DFT results

| crystal | symmetry | case | theory | remark | result |
|---|---|---|---|---|---|
| RuSi | Pm3̄m, No. 221 | under equibiaxial tensile strain in the (100) plane, relaxed along the normal | DFT (r2SCAN) | - | strain energy at 0.8% biaxial strain 2.9 meV/atom; strain energy at 2% biaxial strain 17.8 meV/atom; strain energy at 4% biaxial strain 68.3 meV/atom; strain energy at 6% biaxial strain 146.7 meV/atom |
| TaC | Fm3̄m, No. 225 | fully relaxed (111)[112̄] shear deformation | DFT (r2SCAN) | - | strain energy at 1.4% shear strain 1.8 meV/atom; strain energy at 3.5% shear strain 11.3 meV/atom; strain energy at 7% shear strain 44.1 meV/atom; strain energy at 10.5% shear strain 96.1 meV/atom |
| InAs | F4̄3m, No. 216 | fully relaxed (111)[112̄] shear deformation | DFT (r2SCAN) | - | strain energy at 42% shear strain 210.7 meV/atom |
| ZrB₂ | P6/mmm, No. 191 | AlB₂-type, uniaxial tension along [101̄0], other stress components relaxed | DFT (r2SCAN) | - | stored elastic energy at 12.5% elongation 172.8 meV/atom |
| ScN | Fm3̄m, No. 225 | tensile axis ∥ [100], all other σij = 0 | DFT (r2SCAN) | past the first instability in r2SCAN | stored elastic energy at 5% elongation 26.4 meV/atom; stored elastic energy at 7.5% elongation 53.9 meV/atom; stored elastic energy at 10% elongation 87.1 meV/atom; stored elastic energy at 12.5% elongation 124.1 meV/atom; stored elastic energy at 15% elongation 163.2 meV/atom; stored elastic energy at 17.5% elongation 203.5 meV/atom |
| GeTe | R3m | polar rhombohedral structure, in uniaxial strain normal to (0001), lateral lattice held | DFT (r2SCAN) | - | stored elastic energy at 1.2% elongation 0.4 meV/atom; stored elastic energy at 3% elongation 2.2 meV/atom; stored elastic energy at 6% elongation 7.6 meV/atom; stored elastic energy at 9% elongation 14.9 meV/atom; stored elastic energy at 12% elongation 23.4 meV/atom; stored elastic energy at 13.5% elongation 27.8 meV/atom |
| ZrN | Fm3̄m, No. 225 | under equibiaxial tensile strain in the (111) plane, relaxed along the normal | DFT (r2SCAN) | past the first instability in r2SCAN | strain energy at 12% biaxial strain 422.7 meV/atom; strain energy at 14% biaxial strain 553.9 meV/atom; strain energy at 16% biaxial strain 693.9 meV/atom; strain energy at 17.2% biaxial strain 782.2 meV/atom; strain energy at 18% biaxial strain 837.3 meV/atom; strain energy at 19% biaxial strain 906.8 meV/atom |
| CeO₂ | Fm3̄m, No. 225 | CaF2-type, under pure shear stress on (001) along [100] | DFT (r2SCAN) | past the first instability in r2SCAN | strain energy at 49% shear strain 460.3 meV/atom |
| Al3Sc | Pm-3m | L12 structure, in shear on (110) along [001], other stresses relaxed | DFT (r2SCAN) | past the first instability in r2SCAN | strain energy at 24.5% shear strain 230.0 meV/atom; strain energy at 28% shear strain 287.9 meV/atom; strain energy at 31.5% shear strain 349.2 meV/atom; strain energy at 35% shear strain 414.6 meV/atom; strain energy at 38.5% shear strain 481.5 meV/atom |
| CuAl₂ | I4/mcm, No. 140 | C16 structure, (110)[001] shear, all other stress components relaxed | DFT (r2SCAN) | the structure may change to another form before the highest stress; past the first instability in r2SCAN | strain energy at 25.4% shear strain 90.7 meV/atom; strain energy at 26.2% shear strain 96.6 meV/atom; strain energy at 28% shear strain 108.6 meV/atom; strain energy at 31.5% shear strain 134.0 meV/atom; strain energy at 35% shear strain 160.1 meV/atom; strain energy at 36.8% shear strain 172.8 meV/atom |
| Mo₃Si | Pm3̄n, No. 223 | Cr₃Si-type, uniaxial tension along [110], other stress components relaxed | DFT (r2SCAN) | - | stored elastic energy at 15% elongation 235.2 meV/atom; stored elastic energy at 17.5% elongation 297.7 meV/atom |
| TiAl | P4/mmm, No. 123 | L1_0 structure, (100) plane stretched equally in both in-plane directions, free to relax along its normal | DFT (r2SCAN) | run without spin, though a magnetic state lies lower at the highest stress | strain energy at 10% biaxial strain 125.3 meV/atom; strain energy at 10.5% biaxial strain 135.0 meV/atom; strain energy at 11% biaxial strain 144.2 meV/atom; strain energy at 12% biaxial strain 159.6 meV/atom |
| GaAs | F-43m | ordered alloy with P on 1 of 8 As sites, neutral Ga8As7P cell of symmetry F-43m, in shear on (111) along [11-2], other stresses relaxed | DFT (r2SCAN) | - | strain energy at 42% shear strain 292.9 meV/atom; strain energy at 45.5% shear strain 325.1 meV/atom; strain energy at 49% shear strain 356.0 meV/atom |
| BP | F4̄3m, No. 216 | tensile axis ∥ [100], all other σij = 0 | DFT (r2SCAN) | - | stored elastic energy at 15% elongation 258.2 meV/atom; stored elastic energy at 17.5% elongation 345.4 meV/atom; stored elastic energy at 20% elongation 442.6 meV/atom; stored elastic energy at 22.5% elongation 549.0 meV/atom; stored elastic energy at 25% elongation 663.3 meV/atom; stored elastic energy at 27.5% elongation 784.4 meV/atom |
| PtAl₂ | Fm3̄m, No. 225 | CaF2-type, [100] compression, all other stresses relaxed to zero | DFT (r2SCAN) | past the first instability in r2SCAN | stored elastic energy at 24% strain in compression 692.8 meV/atom; stored elastic energy at 26% strain in compression 878.4 meV/atom; stored elastic energy at 28% strain in compression 1103.8 meV/atom; stored elastic energy at 30% strain in compression 1376.7 meV/atom |
| RuO₂ | P4₂/mnm, No. 136 | rutile-type structure, shear on (110) along [001], other stresses relaxed | DFT (r2SCAN) | run without spin, though a magnetic state lies lower at the highest stress; past the peak, where the crystal may have given way; past the first instability in r2SCAN | strain energy at 29.3% shear strain 356.2 meV/atom |
| AlAs | F4̄3m, No. 216 | tensile axis ∥ [211], all other σij = 0 | DFT (r2SCAN) | - | stored elastic energy at 15% elongation 164.2 meV/atom; stored elastic energy at 17.5% elongation 214.3 meV/atom; stored elastic energy at 20% elongation 266.4 meV/atom; stored elastic energy at 22.5% elongation 317.7 meV/atom |
| Co | P63/mmc | in uniaxial strain normal to (11-20), lateral lattice held | DFT-PBEsol | past the first instability in PBEsol | stored elastic energy at 30% elongation 480.9 meV/atom; stored elastic energy at 33% elongation 544.1 meV/atom; stored elastic energy at 36% elongation 607.9 meV/atom; stored elastic energy at 39% elongation 672.2 meV/atom; stored elastic energy at 42% elongation 737.2 meV/atom; stored elastic energy at 45% elongation 803.3 meV/atom |
| NbP | I4₁md, No. 109 | NbAs prototype, fully relaxed shear in the (001)[110] slip system | DFT (r2SCAN) | - | strain energy at 1.4% shear strain 1.1 meV/atom; strain energy at 3.5% shear strain 6.8 meV/atom; strain energy at 7% shear strain 27.1 meV/atom; strain energy at 10.5% shear strain 60.5 meV/atom; strain energy at 14% shear strain 105.3 meV/atom; strain energy at 17.5% shear strain 158.9 meV/atom |
| Ru | P63/mmc | in shear on (0001) along [2-1-10], other stresses relaxed | DFT (r2SCAN) | past the first instability in r2SCAN | strain energy at 21% shear strain 250.7 meV/atom |
| TiSi2 | Cmcm | C49 structure, axes a < c < b, in shear on (010) along [001], other stresses relaxed | DFT (r2SCAN) | - | strain energy at 18.5% shear strain 166.2 meV/atom; strain energy at 19.2% shear strain 177.5 meV/atom; strain energy at 20.1% shear strain 190.1 meV/atom; strain energy at 21% shear strain 202.6 meV/atom |